Calculated properties

Mg2C3 (Pnnm) | r²SCAN+rVV10 | formation energy: 0.06 eV per atom; vs experiment: formation enthalpy 79.5 kJ/mol, or 0.165 eV/atom (298 K)
KTaO2 (#194) | HSE06 | formation energy: -2.12 eV per atom
Ba2V2O7 (barium pyrovanadate) (#2) | HSE06 | formation energy: -2.91 eV per atom
MgAl2Sb4I8 (#164) | r²SCAN+rVV10 | formation energy: -0.59 eV per atom
Ba2SrBeO4 (#11) | r²SCAN+rVV10 | formation energy: -2.88 eV per atom
NbZn2Al (#131) | r²SCAN | formation energy: -0.33 eV per atom
Hf2TiO6 (#2) | r²SCAN | formation energy: -3.61 eV per atom
CsIr2B2 (I4/mmm) | r²SCAN+rVV10 | formation energy: -0.26 eV per atom
CaCd5As2Cl6 (#164) | r²SCAN+rVV10 | formation energy: -1.26 eV per atom
ordered NaSn1.5Ge0.5As2 (#160) | r²SCAN+rVV10 | formation energy: -0.28 eV per atom
CsNaCuTaTe2Se2 (#40) | r²SCAN+rVV10 | formation energy: -0.86 eV per atom
Pt3CuAg2 (#164) | r²SCAN+rVV10 | formation energy: -0.11 eV per atom
AlZr3GeSiTe3 (#31) | r²SCAN+rVV10 | formation energy: -0.86 eV per atom
MnScCrO8 (Pmmn) | r²SCAN+rVV10 | formation energy: -1.98 eV per atom
Cs2WO3 (#71) | r²SCAN+rVV10 | formation energy: -1.86 eV per atom
Cs5LaBi4Te10 (#12) | r²SCAN+rVV10 | formation energy: -0.94 eV per atom